When one S atom captured by the N monovacancy in tantalum nitride (TaN) in P6̄2m (sulfur with 5 Ta and 2 N in its coordination shell) is calculated with r2SCAN meta-GGA (remark: not checked against measurements; the small cell strains the interstitial, raising its energy), the interstitial S–vacancy binding energy without zero-point correction (positive = attractive) is 4.00 eV and the binding energy Eb between the vacancy and the S interstitial (zero-point vibrations included, positive if binding is favourable) is 4.00 eV. When the reaction RhH(PF3)4* → RhH(PF3)3* + PF3* on Rh(111) precovered with 7.6 H per nm² (1.57 nm² cell) is calculated with RPBE//rev-vdW-DF2 (remark: the reactant is unbound in this method, so this means little), the forward activation barrier from the adsorbed reactant is 0.00 eV. We ran r²SCAN+rVV10 on rescaled rev-vdW-DF2 geometries on Ir in place of one Al atom in the top plane of the Al-terminated θ-CuAl2(001) surface (Ir relaxes off the site) (remark: the same calculation in rev-vdW-DF2 missed its lab check on pure metals; run without spin, though it may be magnetic) and found that its substitution energy E_sub (Ir on the Al site, elemental solid reference states) is -0.69 eV and its seg. energy (ref. like site at depth 4.7 Å, negative favors this site) is 0.05 eV. When Pca2₁ ZrO₂ with 6.25% Ga on cation sites, compensated by vacancies on 1.56% of O sites ((001) epitaxial film, biaxial strain of +2%, alloy modelled by one Zr₃₀Ga₂O₆₃ SQS, spatially uniform switching by oxygen transit through the metal planes, via Pbcm) is calculated with r²SCAN+rVV10, the volume per cation at the transition state is 33.65 Å3 and the computed E_gap (at the transition state) is 3.54 eV. When a film of nitrogen-terminated, (111)-oriented rock-salt TaN, 7 atomic planes thick, between two (110) faces of C11b-phase WSi₂ (bottom-to-top order, 3:7:3 commensurate interface supercell (surface cells per layer), max. strain 3.4%, layer-to-layer twist of close-packed rows 19°, then 19°) is calculated with PBEsol + Landauer transport (remark: the same calculation in r2SCAN missed its lab check on sharp joins of pure metals; an idealized interface; a layer is distorted or partly rebuilt; sensitive to the cell, as the crystal has few channels), the Sharvin-corrected specific resistance is 35.9 fΩ m² and the area-normalized Landauer conductance is 0.02328 ×10¹⁵ S/m². When Pca2₁ HfO₂ with 6.25% Gd on cation sites, compensated by vacancies on 1.56% of O sites ((111) epitaxial film, biaxial strain of -3%, alloy modelled by one Hf₃₀Gd₂O₆₃ SQS, spatially uniform switching by oxygen transit through the metal planes, via Pbcm) is calculated with r²SCAN+rVV10 (remark: 4f levels left out), the volume per cation at the transition state is 31.93 Å3 and the computed E_gap (at the transition state) is 3.68 eV. We ran r2SCAN meta-GGA on an O atom (bonded to 2 In, 1 Ga and 1 Zn at 1.85 to 2.15 Å) in amorphous InGaZnO_x (In/Ga/Zn molar ratio 1/4/1) (quenched sample no. 3, free of defects) (remark: such values missed their lab check; a learned potential made the glass) and found that its ¹⁷O quadrupolar coupling constant C_Q is -1.71 MHz and its EFG asymmetry parameter η is 0.61. We ran PBEsol on HSE06 geometries on Si on Hf's site next to a vacancy of O in HfZrO4 in Pc (polar orthorhombic phase, Hf and Zr in alternate (001) planes, charge +1, spin 1/2, on the O site with 2 Hf and 2 Zr at a mean 2.19 Å, about C1 symmetry, nucleus: O with 2 Hf at 2.14 to 2.20 Å and 2 Zr at 2.15 to 2.26 Å, 2.2 Å from the atom with the most spin) (remark: this charge is never the stable one) and found that its ¹⁷O isotropic hyperfine coupling constant is -8.27 MHz, its anisotropic ¹⁷O hyperfine coupling constant b (A∥ = a + 2b) is -3.24 MHz, its e²qQ/h for ¹⁷O is -1.19 MHz and its site spin magnetisation (Voronoi-cell integration) is 0.055 electrons. We ran HSE06 hybrid DFT on wurtzite ZnS doped with 33.3% Ca on the cation sites (fully relaxed, single Zn₃₂Ca₁₆S₄₈ SQS) (remark: not checked against measurements) and found that its κ⊥ (static, perpendicular to c, fixed strain) is 8.44, its κ33 (static, fixed strain) is 10.30, its optical dielectric constant normal to the c-axis is 4.52 and its out-of-plane optical dielectric constant (parallel to c) is 4.61. When the step CHCHCC* → C₂H₂* + C2* on the (001) surface of η2-CuAl (b < c < a) with Al/Cu termination is calculated with RPBE//rev-vdW-DF2, the forward activation barrier from the adsorbed reactant is 1.35 eV. When the (Hf(In)–Mg(In)) defect complex in bixbyite indium oxide (charge +1, spin 1/2, on the In site with 6 O at a mean 2.18 Å and the In site with 6 O at a mean 2.19 Å, about C1 symmetry, nucleus: In with 6 O at 2.13 to 2.19 Å, 2.19 Å from the atom with the most spin) is calculated with r²SCAN on HSE06 geometries (remark: the isotropic part lacks core polarization), the isotropic hyperfine coupling constant a_iso for ¹¹⁵In is -164 MHz and the ¹¹⁵In anisotropic HF coupling A_aniso (A∥ = A_iso + 2A_aniso) is -3.80 MHz. We ran r²SCAN-D4//ωB97X-D3(BJ) on gaseous La(iPr-fmd)3 (name: tris(N,N'-diisopropylformamidinato)lanthanum) (remark: not checked against measurements) and found that its IE_v is 6.48 eV and its AIE is 6.53 eV.